First-principles data

| Crystal | Symmetry | Functional | Calculated minimum direct energy gap [eV] |
|---|---|---|---|
| Sc2ClF5 | Amm2, #38 | r2SCAN+rVV10 | 4.89 |
| monoclinic silver carbonate | - | HSE06 | 2.67 |